Relaxed structures from a DFT study of these cases:
- an O vacancy with added H near the interface of amorphous HfO2 on amorphous SiO2
- an O vacancy near the interface of amorphous HfO2 on amorphous SiO2

They can include metastable forms and reference structures, such as a clean host or a free molecule. Learned potentials proposed many of the starting structures, and made any amorphous part.

A periodic cell (HHf40O149Si35, charge +1), relaxed in r2SCAN:
225
Lattice="11 0 0 0 11 0 0 0 24.3671" pbc="T T T"
O 7.025 3.642 0.128
Hf 8.011 7.359 0.118
Si 8.016 2.336 0.181
Hf 3.232 10.718 0.261
O 0.749 8.599 0.485
O 1.145 3.281 0.576
O 7.059 1.192 0.903
Hf 4.314 7.583 0.915
O 9.335 2.789 1.052
Hf 10.583 4.677 1.138
O 1.508 0.225 1.346
O 8.706 5.742 1.298
O 6.232 8.052 1.256
Hf 10.766 10.202 1.258
O 9.029 8.654 1.455
Hf 7.322 10.076 1.525
O 3.925 0.836 1.871
O 3.396 9.251 1.895
O 9.122 0.162 2.003
Hf 2.212 2.124 2.061
O 4.176 3.292 2.356
O 0.544 5.969 2.359
O 3.373 6.696 2.471
Hf 5.667 1.898 2.566
O 7.396 2.925 2.891
O 5.837 10.779 2.878
Hf 7.781 4.911 2.96
O 0.209 9.083 3.01
O 0.282 1.736 3.053
Hf 9.302 1.929 3.105
O 9.778 4.182 3.203
Hf 1.658 7.635 3.295
O 1.81 3.724 3.358
O 5.836 5.44 3.398
O 7.658 9.271 3.395
Hf 3.796 4.923 3.513
Hf 3.684 10.469 3.519
Hf 9.373 8.274 3.554
O 2.601 1.098 3.966
O 8.2 6.646 3.991
O 8.278 0.643 4.402
Hf 0.319 5.049 4.372
O 5.467 1.693 4.543
O 2.759 8.809 4.516
O 2.171 6.034 4.632
O 10.89 7.103 4.619
Hf 6.681 10.255 4.846
Hf 1.141 2.074 5.009
O 9.984 2.462 5.215
O 7.498 4.437 5.191
O 4.686 10.283 5.216
O 3.935 3.952 5.28
Hf 6.525 6.345 5.308
O 6.163 8.313 5.366
O 9.308 8.966 5.512
O 4.521 6.392 5.623
O 0.325 0.258 5.679
O 1.287 3.939 5.816
Hf 9.27 0.41 6.14
O 10.088 5.278 6.113
Hf 4.514 2.222 6.197
Hf 4.19 8.465 6.183
Hf 8.823 3.718 6.426
Hf 9.889 7.304 6.543
O 2.497 1.701 6.61
Hf 2.824 5.274 6.564
O 7.389 10.663 6.711
O 7.855 6.61 6.921
O 8.422 1.89 7.165
O 0.58 8.194 7.248
O 2.92 9.877 7.222
Hf 0.978 10.19 7.212
O 6.025 2.952 7.414
O 4.971 0.667 7.474
O 3.252 7.092 7.589
O 9.974 10.473 7.849
O 3.478 3.791 7.9
O 1.241 5.644 7.885
O 5.13 8.822 7.951
Hf 6.843 1 8.199
O 0.14 2.939 8.172
O 5.586 5.799 8.395
Hf 1.978 2.283 8.505
O 8.772 4.244 8.463
O 1.167 0.403 8.825
Hf 7.649 6.103 8.904
O 9.646 6.802 8.87
Hf 1.733 7.452 8.934
Hf 4.072 10.491 8.915
Hf 5.222 3.899 9.071
Hf 10.863 4.668 9.053
Hf 4.758 7.462 9.389
O 3.552 1.47 9.53
O 8.562 1.143 9.599
O 3.135 8.819 9.6
O 6.139 10.548 9.557
O 6.875 7.696 9.751
O 0.447 8.951 9.81
Hf 10.277 10.9 9.818
O 6.172 2.25 9.936
O 6.917 4.636 10.17
Hf 8.152 3.026 10.298
O 0.651 6.221 10.278
O 3.166 6.399 10.291
H 2.958 3.853 10.496
O 9.07 9.371 10.64
Hf 10.227 7.642 10.732
O 3.978 3.801 10.762
O 9.908 3.941 10.811
Hf 7.053 9.429 10.921
O 10.822 1.196 11.221
O 5.097 8.467 11.263
O 4.032 10.787 11.321
Hf 4.306 1.827 11.463
O 8.72 6.576 11.599
Hf 2.017 5.676 11.802
Si 4.195 9.447 12.197
O 7.38 10.924 12.153
O 8.377 2.379 12.318
Hf 10.489 2.705 12.377
O 0.544 7.17 12.442
O 2.644 2.064 12.463
O 5.793 1.927 12.781
O 7.157 8.172 12.888
O 2.868 8.806 12.86
Si 7.258 1.292 12.968
O 0.779 4.369 13.149
Si 8.265 6.973 13.078
O 3.292 6.025 13.303
O 5.18 9.784 13.477
Si 1.957 1.56 13.835
O 0.39 1.897 13.926
O 9.472 7.737 13.853
O 2.104 10.976 13.945
O 7.696 5.774 13.986
Si 0.06 7.463 13.977
Si 6.178 8.7 14.139
Si 2.226 9.43 14.233
O 7.663 1.009 14.51
O 9.612 4.115 14.482
O 5.372 7.362 14.524
O 0.788 8.773 14.525
Si 4.279 6.125 14.564
Si 0.2 4.601 14.683
O 5.022 4.682 14.727
O 0.338 6.196 14.924
O 2.792 2.256 15.013
Si 8.301 4.844 15.178
O 7.198 9.435 15.162
O 3.16 9.199 15.516
Si 7.827 10.883 15.655
O 7.19 3.842 15.781
O 0.699 3.918 16.043
Si 5.577 3.902 16.044
O 3.523 6.357 15.991
O 9.373 10.89 16.16
O 5 2.408 16.297
O 8.859 5.778 16.369
Si 3.449 1.97 16.45
O 3.189 0.454 16.901
O 0.428 1.392 16.909
O 7.017 0.273 16.989
Si 3.439 9.874 16.954
Si 0.99 2.89 17.269
O 4.986 9.728 17.289
Si 10.105 0.602 17.434
O 5.061 4.724 17.358
Si 4.297 6.164 17.406
O 2.591 2.869 17.498
O 5.515 7.207 17.59
Si 8.977 5.759 17.986
Si 6.259 10.322 18.035
O 2.588 9.089 18.069
O 9.218 1.732 18.214
O 10.336 6.494 18.44
O 8.829 4.254 18.515
O 7.105 9.026 18.523
O 0.265 3.337 18.647
O 3.243 6.497 18.585
O 10.416 10.486 18.566
O 7.793 6.537 18.688
Si 6.563 7.52 18.773
Si 9.717 3.035 19.049
Si 2.678 7.914 19.181
O 5.939 0.195 19.346
O 1.222 7.672 19.749
Si 10.701 7.209 19.846
Si 9.873 10.151 20.062
O 5.928 7.248 20.23
O 9.83 8.541 20.185
O 8.402 10.755 20.341
O 3.631 8.427 20.401
Si 6.953 0.425 20.581
O 9.548 2.866 20.655
O 7.096 2.012 20.791
O 10.472 6.136 21.05
O 10.879 10.847 21.136
Si 4.71 7.549 21.243
Si 8.241 2.802 21.611
O 3.933 6.22 21.743
O 6.266 10.793 21.887
O 7.694 4.267 22.012
O 1.006 7.507 22.523
O 5.378 8.378 22.48
Si 0.376 0.289 22.601
O 0.916 1.837 22.605
Si 10.643 6.566 22.61
O 2.537 4.075 22.788
O 5.138 4.153 22.773
Si 3.823 5.094 22.922
O 8.492 2.009 23.022
O 1.692 10.259 22.954
O 9.38 7.42 23.102
Si 6.093 9.723 23.05
Si 6.631 4.582 23.205
Si 1.886 2.781 23.525
Si 1.575 8.634 23.489
O 6.721 6.115 23.624
O 10.815 5.354 23.674
O 7.484 9.388 23.831
O 10.371 10.941 23.789
O 3.15 8.586 23.865
O 2.987 1.769 24.165
O 5.181 10.345 24.243
O 3.861 5.891 24.323

A periodic cell (HHf40O149Si35, charge -2, net moment 1 μB), relaxed in r2SCAN:
225
Lattice="11 0 0 0 11 0 0 0 24.3671" pbc="T T T"
O 7.02 3.707 0.056
Si 7.953 2.373 0.179
Hf 8.058 7.345 0.183
Hf 3.332 10.807 0.176
O 1.25 3.212 0.55
O 0.772 8.743 0.565
O 6.97 1.274 0.909
Hf 4.334 7.645 0.883
O 9.283 2.798 1.045
Hf 10.583 4.603 1.145
O 1.637 0.265 1.153
O 6.259 8.008 1.227
O 9.027 8.715 1.425
Hf 10.788 10.444 1.383
O 8.744 5.807 1.479
Hf 7.231 10.095 1.497
O 3.931 0.947 1.858
O 3.457 9.306 1.865
O 8.948 0.153 1.972
Hf 2.11 2.04 2.127
O 0.68 5.833 2.253
O 3.474 6.738 2.444
O 4.179 3.44 2.549
O 0.108 1.301 2.717
Hf 5.62 1.997 2.721
O 5.814 10.826 2.919
O 7.373 3.022 2.975
O 0.215 9.177 2.992
Hf 9.235 1.886 3.118
O 9.835 4.106 3.211
Hf 1.652 7.653 3.197
Hf 7.932 4.977 3.277
O 7.542 9.184 3.336
O 1.433 3.37 3.446
Hf 9.351 8.341 3.448
Hf 3.723 10.469 3.502
O 6.028 5.561 3.635
Hf 4.066 5.144 3.685
O 2.459 0.957 3.939
Hf 0.43 4.988 4.317
O 8.397 6.713 4.328
O 8.202 0.618 4.388
O 10.956 7.126 4.371
O 2.779 8.765 4.437
O 2.229 6 4.532
O 5.317 1.705 4.642
Hf 6.677 10.157 4.888
O 10.065 2.308 5.139
Hf 1.193 1.987 5.168
O 4.686 10.199 5.215
O 3.941 3.92 5.316
O 9.344 9.129 5.349
O 7.713 4.468 5.425
O 6.186 8.207 5.467
O 4.516 6.328 5.565
O 0.343 0.171 5.79
O 1.36 3.949 5.8
Hf 6.586 6.257 5.751
O 10.219 5.318 5.988
Hf 9.252 0.321 6.122
Hf 4.151 8.4 6.142
Hf 9.896 7.304 6.221
Hf 4.465 2.256 6.411
Hf 9.181 3.607 6.6
Hf 2.816 5.176 6.603
O 2.487 1.691 6.686
O 7.35 10.659 6.72
O 8.406 1.852 7.143
O 8.109 6.854 7.06
O 0.522 8.04 7.12
O 2.822 9.748 7.324
Hf 0.839 10.065 7.363
O 4.991 0.584 7.5
O 3.216 7.052 7.453
O 5.963 2.943 7.619
O 0.009 3.14 7.785
O 5.131 8.793 7.886
O 9.853 10.448 7.871
O 3.481 3.757 7.952
O 1.296 5.542 7.987
O 5.91 5.828 8.026
Hf 6.831 1.06 8.273
O 8.8 4.296 8.463
Hf 1.779 2.302 8.739
O 1.076 0.38 8.848
Hf 1.743 7.415 8.804
Hf 4.072 10.403 8.91
Hf 7.84 6.098 8.96
Hf 10.846 4.652 9.153
O 9.845 6.572 9.187
Hf 5.148 4.053 9.266
Hf 4.949 7.43 9.349
O 3.501 1.359 9.451
O 0.514 8.942 9.544
O 6.186 10.499 9.575
O 8.521 1.268 9.707
O 3.245 8.539 9.659
H 0.148 2.131 9.789
O 6.979 7.674 9.8
Hf 10.23 0.06 9.893
O 3.868 5.835 9.902
O 6.039 2.285 10.066
O 6.899 4.729 10.215
O 1.112 6.28 10.442
O 9.146 9.392 10.642
Hf 8.026 3.028 10.654
Hf 10.432 7.742 10.824
O 9.904 3.801 10.882
O 3.987 3.704 11.05
Hf 7.141 9.421 10.968
O 3.993 10.638 11.209
O 5.16 8.379 11.321
Hf 4.127 1.72 11.406
Hf 2.588 5.155 11.462
O 10.727 0.756 11.631
Hf 0.479 2.6 11.596
O 8.94 6.683 11.764
Si 4.217 9.387 12.205
O 7.324 10.927 12.202
O 2.391 1.693 12.481
O 7.789 2.511 12.492
O 0.417 7.763 12.509
O 1.158 4.299 12.753
O 5.389 1.589 12.915
O 3.479 6.052 13.039
O 7.307 8.216 12.978
O 2.849 8.975 12.96
Si 6.958 1.238 13.063
Si 8.417 7.01 13.236
O 5.227 9.748 13.46
Si 1.72 1.414 13.945
O 0.418 2.377 13.907
O 7.72 5.789 14.035
Si 0.132 7.338 14.036
Si 6.228 8.693 14.146
O 1.343 10.859 14.106
O 9.532 7.636 14.232
O 9.608 4.025 14.286
Si 0.278 4.166 14.298
Si 2.085 9.443 14.326
Si 4.324 6.117 14.401
O 0.431 5.839 14.459
O 5.419 7.344 14.49
O 7.394 0.964 14.609
O 5.015 4.65 14.617
O 1.037 8.369 14.9
O 2.8 1.866 15.039
Si 8.415 4.749 15.085
O 7.148 9.408 15.281
O 3.202 9.642 15.476
O 7.206 3.847 15.736
Si 7.749 10.88 15.725
O 3.494 6.372 15.796
O 0.7 3.89 15.891
Si 5.596 3.922 15.952
O 9.327 10.965 16.149
O 4.976 2.451 16.267
O 9.084 5.532 16.344
Si 3.447 1.972 16.505
O 0.42 1.418 16.911
Si 3.421 10.006 17.016
O 7.046 0.245 17.134
Si 0.954 2.965 17.163
O 5.048 4.797 17.228
Si 4.194 6.182 17.247
O 3.237 0.579 17.285
O 4.956 9.772 17.344
Si 10.072 0.66 17.421
O 2.564 2.996 17.398
O 5.318 7.292 17.579
Si 8.98 5.732 17.928
O 2.517 9.067 17.964
Si 6.215 10.318 18.134
O 9.205 1.812 18.194
O 7.675 6.543 18.299
O 3.07 6.441 18.392
O 10.256 6.551 18.485
O 0.232 3.434 18.55
O 7.001 8.995 18.636
O 10.361 10.549 18.574
O 8.783 4.332 18.699
Si 6.468 7.47 18.689
Si 9.723 3.089 19.056
Si 2.64 7.876 19.055
O 5.878 0.197 19.44
O 1.224 7.694 19.751
Si 10.693 7.245 19.874
Si 9.846 10.198 20.078
O 5.951 7.055 20.17
O 3.712 8.366 20.185
O 9.84 8.587 20.213
O 8.356 10.759 20.349
Si 6.935 0.469 20.627
O 9.605 2.836 20.663
O 7.124 2.058 20.763
O 10.508 6.178 21.086
Si 4.732 7.523 21.13
O 10.821 10.909 21.161
Si 8.278 2.821 21.604
O 3.882 6.268 21.686
O 7.747 4.302 21.959
O 6.285 10.902 21.982
O 5.389 8.448 22.304
Si 0.371 0.33 22.623
O 0.933 1.872 22.579
O 1.033 7.5 22.641
O 5.173 4.245 22.669
Si 10.671 6.565 22.663
O 2.564 4.114 22.764
Si 3.838 5.147 22.876
O 1.669 10.276 22.902
O 8.464 2.028 23.019
Si 6.146 9.697 23.022
Si 6.668 4.644 23.137
O 9.42 7.422 23.152
Si 1.98 2.764 23.472
O 6.785 6.174 23.546
Si 1.562 8.703 23.554
O 10.78 5.3 23.677
O 10.391 0.036 23.842
O 3.166 8.663 23.834
O 7.526 9.332 23.776
O 3.162 1.728 23.865
O 3.902 5.957 24.261
O 5.291 10.236 24.308

A periodic cell (HHf40O149Si35, charge +2, net moment 1 μB), relaxed in r2SCAN:
225
Lattice="11 0 0 0 11 0 0 0 24.3671" pbc="T T T"
O 7.027 3.628 0.137
Hf 8.009 7.349 0.091
Si 8.021 2.323 0.167
Hf 3.234 10.696 0.238
O 0.739 8.584 0.47
O 1.145 3.273 0.574
O 7.061 1.177 0.891
Hf 4.315 7.559 0.901
O 9.341 2.776 1.039
Hf 10.583 4.669 1.121
O 6.231 8.045 1.249
Hf 10.77 10.187 1.249
O 1.52 0.196 1.349
O 8.713 5.734 1.277
O 9.024 8.636 1.446
Hf 7.317 10.052 1.508
O 3.927 0.817 1.851
O 3.397 9.222 1.883
O 9.12 0.142 1.995
Hf 2.213 2.098 2.033
O 4.171 3.274 2.359
O 0.552 5.935 2.372
Hf 5.672 1.875 2.509
O 3.367 6.667 2.472
O 7.392 2.914 2.867
Hf 7.77 4.9 2.919
O 5.828 10.755 2.853
O 0.277 1.704 3.034
O 0.213 9.046 3.003
Hf 9.298 1.915 3.078
O 9.763 4.175 3.196
Hf 1.656 7.598 3.291
O 1.795 3.675 3.391
O 5.819 5.439 3.373
O 7.661 9.27 3.394
Hf 3.797 4.904 3.517
Hf 9.366 8.26 3.528
Hf 3.682 10.441 3.494
O 2.619 1.083 3.943
O 8.186 6.638 3.96
O 8.281 0.644 4.395
Hf 0.307 5.008 4.384
O 5.538 1.654 4.505
O 2.761 8.78 4.516
O 2.157 5.996 4.646
O 10.864 7.063 4.62
Hf 6.669 10.27 4.821
Hf 1.151 2.061 4.962
O 7.46 4.438 5.146
O 9.988 2.471 5.199
O 4.668 10.298 5.215
O 3.944 3.922 5.302
Hf 6.507 6.356 5.26
O 6.139 8.322 5.347
O 9.325 8.97 5.498
O 4.507 6.381 5.618
O 0.334 0.253 5.67
O 1.283 3.893 5.86
Hf 9.28 0.388 6.122
Hf 4.567 2.163 6.121
O 10.081 5.239 6.148
Hf 4.182 8.462 6.181
Hf 8.768 3.699 6.368
Hf 9.876 7.3 6.508
O 2.538 1.648 6.551
Hf 2.825 5.258 6.57
O 7.392 10.652 6.693
O 7.837 6.606 6.881
O 8.458 1.875 7.167
O 0.567 8.158 7.247
O 2.922 9.86 7.224
Hf 0.974 10.149 7.189
O 6.055 2.934 7.353
O 4.975 0.669 7.493
O 3.247 7.074 7.605
O 9.991 10.478 7.85
O 3.464 3.796 7.95
O 1.247 5.624 7.918
O 5.123 8.806 7.969
Hf 6.867 0.969 8.195
Hf 2.073 2.21 8.401
O 8.791 4.24 8.415
O 5.565 5.786 8.39
O 0.287 2.973 8.471
O 1.209 0.368 8.796
Hf 7.614 6.11 8.859
O 9.618 6.79 8.857
Hf 4.083 10.464 8.921
Hf 5.267 3.862 9.024
Hf 10.76 4.758 9.016
Hf 1.723 7.436 8.951
Hf 4.738 7.442 9.405
O 3.571 1.488 9.538
O 8.588 1.13 9.589
O 3.126 8.805 9.604
O 6.149 10.533 9.562
O 6.866 7.678 9.758
O 0.446 8.94 9.808
Hf 10.31 10.915 9.821
O 6.222 2.232 9.901
O 6.96 4.614 10.115
Hf 8.187 3.003 10.284
O 0.608 6.198 10.303
O 3.129 6.405 10.35
O 9.066 9.391 10.629
H 3.193 4.049 10.674
Hf 10.193 7.657 10.727
O 4.154 3.809 10.793
O 9.962 3.933 10.798
Hf 7.051 9.418 10.939
O 10.804 1.236 11.236
O 5.082 8.465 11.264
O 4.015 10.779 11.313
Hf 4.311 1.815 11.477
O 8.72 6.607 11.646
Hf 1.986 5.843 11.941
Si 4.176 9.441 12.2
O 7.374 10.924 12.156
O 8.354 2.393 12.308
O 2.645 2.117 12.439
Hf 10.442 2.724 12.431
O 0.46 7.264 12.464
O 5.785 1.916 12.793
O 7.119 8.177 12.906
O 2.841 8.798 12.856
Si 7.253 1.291 12.973
O 0.761 4.42 13.146
Si 8.234 6.988 13.12
O 3.299 6.081 13.386
O 5.152 9.789 13.48
Si 1.978 1.588 13.819
O 2.13 0 13.877
O 0.412 1.924 13.925
O 9.406 7.764 13.938
O 7.668 5.768 14
Si 10.995 7.534 14.019
Si 6.163 8.731 14.168
Si 2.203 9.461 14.223
O 7.691 1.036 14.505
O 9.608 4.129 14.467
O 0.745 8.846 14.528
Si 4.293 6.157 14.649
O 5.376 7.398 14.602
Si 0.189 4.646 14.69
O 5.025 4.71 14.78
O 0.334 6.244 14.917
O 2.823 2.256 15.001
Si 8.291 4.842 15.187
O 7.203 9.479 15.154
O 3.123 9.22 15.51
Si 7.852 10.912 15.657
O 7.191 3.839 15.805
O 0.698 3.953 16.034
Si 5.58 3.913 16.091
O 3.511 6.365 16.059
O 9.402 10.908 16.144
O 5 2.419 16.328
O 8.879 5.77 16.363
Si 3.447 1.977 16.459
O 3.169 0.465 16.914
O 0.434 1.422 16.899
Si 3.454 9.886 16.944
O 7.06 0.307 16.998
O 5.023 9.778 17.187
Si 0.986 2.921 17.266
Si 10.117 0.623 17.428
O 5.081 4.741 17.407
O 2.588 2.899 17.483
Si 4.282 6.161 17.475
O 5.458 7.248 17.653
Si 8.974 5.772 17.984
Si 6.264 10.347 18.008
O 2.663 9.078 18.082
O 9.224 1.754 18.197
O 10.331 6.514 18.428
O 8.819 4.275 18.531
O 7.096 9.048 18.511
O 0.258 3.367 18.64
O 7.775 6.556 18.649
O 10.421 10.506 18.56
O 3.218 6.469 18.651
Si 6.558 7.548 18.79
Si 9.713 3.052 19.044
Si 2.684 7.915 19.21
O 5.916 0.205 19.323
O 1.204 7.733 19.738
Si 10.693 7.232 19.834
Si 9.859 10.16 20.049
O 9.801 8.55 20.171
O 5.961 7.279 20.264
O 8.39 10.774 20.315
O 3.63 8.414 20.441
Si 6.933 0.423 20.561
O 9.536 2.86 20.648
O 7.071 2.008 20.797
O 10.477 6.143 21.028
O 10.861 10.84 21.137
Si 4.722 7.536 21.263
Si 8.228 2.792 21.6
O 3.96 6.192 21.741
O 6.253 10.757 21.857
O 7.687 4.256 22.017
O 1.014 7.49 22.512
O 5.374 8.35 22.522
Si 0.369 0.281 22.594
O 0.909 1.829 22.6
Si 10.649 6.554 22.591
O 2.532 4.061 22.777
O 5.132 4.12 22.793
Si 3.822 5.072 22.919
O 1.687 10.249 22.948
O 8.488 1.995 23.011
Si 6.093 9.712 23.042
O 9.384 7.404 23.087
Si 6.625 4.563 23.209
Si 1.879 2.772 23.514
Si 1.572 8.621 23.477
O 6.707 6.096 23.635
O 10.821 5.343 23.66
O 7.488 9.382 23.82
O 10.374 10.939 23.794
O 3.146 8.575 23.861
O 2.974 1.757 24.167
O 5.188 10.348 24.235
O 3.847 5.871 24.321

A periodic cell (HHf40O149Si35, charge +3), relaxed in r2SCAN:
225
Lattice="11 0 0 0 11 0 0 0 24.3671" pbc="T T T"
O 7.011 3.628 0.135
Hf 8.016 7.327 0.081
Si 8 2.317 0.174
Hf 3.254 10.666 0.229
O 0.771 8.567 0.474
O 1.177 3.241 0.595
O 7.034 1.169 0.896
Hf 4.319 7.522 0.914
O 9.319 2.754 1.066
Hf 10.584 4.608 1.095
Hf 10.771 10.173 1.235
O 1.53 0.17 1.32
O 8.719 5.713 1.303
O 6.232 8.007 1.274
O 9.015 8.619 1.428
Hf 7.272 10.011 1.483
O 3.924 0.781 1.868
O 3.374 9.177 1.879
O 9.086 0.096 1.972
Hf 2.195 2.031 2.057
O 4.155 3.248 2.428
O 0.591 5.823 2.358
Hf 5.658 1.845 2.544
O 3.367 6.614 2.482
O 7.368 2.898 2.897
Hf 7.799 4.872 2.931
O 5.806 10.719 2.868
O 0.242 1.57 3.047
O 0.205 9.005 2.981
Hf 9.28 1.85 3.071
O 9.75 4.117 3.206
Hf 1.621 7.536 3.264
O 5.849 5.42 3.418
O 7.622 9.218 3.38
O 1.722 3.529 3.494
Hf 9.338 8.233 3.468
Hf 3.668 10.375 3.489
Hf 3.859 4.905 3.562
O 2.574 0.971 3.935
O 8.201 6.595 4.026
O 8.258 0.589 4.393
Hf 0.319 4.89 4.361
O 5.528 1.597 4.549
O 10.862 7.001 4.524
O 2.749 8.686 4.509
O 2.136 5.898 4.662
Hf 6.634 10.216 4.817
Hf 1.151 1.936 5.003
O 10.003 2.395 5.205
O 7.436 4.383 5.239
O 4.628 10.22 5.231
O 3.941 3.88 5.332
Hf 6.519 6.301 5.311
O 6.121 8.264 5.373
O 9.348 8.966 5.439
O 4.493 6.322 5.576
O 0.344 0.152 5.817
O 1.247 3.757 6
Hf 9.271 0.294 6.101
O 10.092 5.183 6.059
Hf 4.134 8.384 6.139
Hf 4.607 2.154 6.178
Hf 8.807 3.64 6.378
Hf 9.902 7.242 6.359
O 2.616 1.613 6.543
Hf 2.782 5.174 6.563
O 7.352 10.625 6.684
O 7.935 6.606 6.906
O 8.489 1.81 7.166
O 0.542 7.989 7.221
O 2.815 9.814 7.384
Hf 0.844 10.014 7.39
O 4.984 0.598 7.516
O 6.069 2.89 7.493
O 3.147 7.016 7.497
O 3.515 3.753 7.944
O 5.107 8.709 7.945
O 9.827 10.378 7.905
O 1.221 5.424 8.066
Hf 6.87 0.929 8.189
O 5.662 5.761 8.321
Hf 2.171 2.194 8.407
O 8.95 4.155 8.449
O 0.871 0.675 8.707
Hf 7.711 6.074 8.848
Hf 4.155 10.333 8.93
Hf 1.794 7.345 8.965
Hf 5.223 3.905 9.121
O 9.706 6.657 9.082
Hf 10.744 4.871 9.306
Hf 4.859 7.37 9.42
O 3.498 1.332 9.474
O 8.515 1.181 9.605
O 0.536 8.989 9.586
O 6.216 10.452 9.555
O 3.211 8.625 9.682
Hf 10.176 0.015 9.822
O 6.97 7.623 9.774
O 1.174 3.347 9.897
O 6.101 2.219 10.028
O 6.966 4.625 10.126
O 3.334 6.103 10.076
H 0.716 2.614 10.424
Hf 8.091 2.989 10.413
O 0.816 6.168 10.565
O 9.132 9.435 10.674
O 4.005 3.73 10.825
O 9.809 3.961 10.945
Hf 10.366 7.793 10.852
Hf 7.113 9.367 10.989
O 10.736 1.437 11.147
O 5.167 8.39 11.28
O 4.014 10.691 11.252
Hf 4.308 1.758 11.436
Hf 2.532 4.965 11.536
O 8.952 6.749 11.851
O 7.371 10.953 12.11
Si 4.22 9.377 12.188
O 2.588 2.133 12.359
O 8.212 2.392 12.415
O 0.34 8.037 12.499
Hf 10.305 2.734 12.604
O 5.654 1.823 12.859
Si 7.138 1.235 13.032
O 0.831 4.247 13.007
O 3.406 5.828 13.03
O 7.254 8.26 12.984
O 2.97 8.701 12.953
Si 8.402 7.12 13.306
O 5.237 9.814 13.406
Si 1.972 1.529 13.751
O 2.281 10.961 13.801
O 0.376 1.719 13.856
O 7.763 5.875 14.113
Si 0.07 7.766 14.062
Si 6.149 8.712 14.161
O 9.662 4.133 14.286
O 5.329 7.338 14.347
O 9.466 7.876 14.272
Si 2.377 9.447 14.298
Si 4.304 6.055 14.377
Si 0.274 4.702 14.509
O 7.558 0.94 14.552
O 5.081 4.644 14.584
O 0.466 6.282 14.572
O 0.969 8.855 14.823
O 2.763 2.297 14.911
Si 8.374 4.795 15.159
O 7.054 9.419 15.297
O 3.406 9.319 15.527
O 7.209 3.828 15.725
O 3.443 6.308 15.732
Si 7.711 10.873 15.761
O 0.711 4.012 15.875
Si 5.581 3.927 15.964
O 9.26 10.938 16.238
O 4.936 2.467 16.26
Si 3.373 2.041 16.387
O 9.17 5.469 16.369
O 3.038 0.537 16.835
O 0.302 1.527 16.848
Si 3.36 9.973 17.012
O 6.884 0.322 17.057
Si 0.904 3.02 17.164
O 5.056 4.854 17.198
Si 4.167 6.227 17.199
O 2.506 2.972 17.396
O 5.256 7.4 17.435
Si 10.03 0.707 17.461
O 4.789 9.923 17.664
Si 8.919 5.76 17.95
O 2.393 9.097 17.956
O 7.577 6.581 18.08
O 9.157 1.85 18.242
Si 6.185 10.418 18.189
O 3.047 6.481 18.333
O 0.154 3.542 18.5
O 10.174 6.607 18.466
O 7.001 9.06 18.54
Si 6.419 7.547 18.559
O 10.395 10.605 18.588
O 8.693 4.383 18.748
Si 2.584 7.892 19.035
Si 9.675 3.153 19.073
O 5.976 0.3 19.501
O 1.183 7.653 19.733
Si 10.648 7.256 19.86
O 5.908 7.095 20.033
Si 9.889 10.215 20.083
O 3.641 8.34 20.195
O 9.824 8.607 20.218
O 8.433 10.82 20.416
Si 7.016 0.536 20.693
O 9.653 2.918 20.687
O 7.179 2.126 20.83
O 10.44 6.149 21.037
Si 4.729 7.511 21.071
O 10.941 10.867 21.135
Si 8.346 2.873 21.645
O 3.965 6.227 21.706
O 6.349 10.954 22.036
O 7.805 4.331 22.086
O 5.418 8.456 22.224
O 1.04 7.447 22.523
Si 0.421 0.276 22.604
O 0.959 1.819 22.628
Si 10.667 6.525 22.596
O 5.178 4.149 22.712
O 2.577 4.053 22.786
Si 3.859 5.088 22.872
O 8.551 2.029 23.04
Si 6.107 9.707 22.992
O 1.726 10.222 22.959
O 9.422 7.383 23.125
Si 6.649 4.582 23.202
Si 1.938 2.762 23.529
Si 1.605 8.585 23.478
O 10.827 5.292 23.649
O 6.681 6.115 23.64
O 3.186 8.532 23.841
O 7.475 9.307 23.795
O 10.402 10.919 23.782
O 3.024 1.736 24.18
O 3.886 5.857 24.294
O 5.206 10.228 24.259
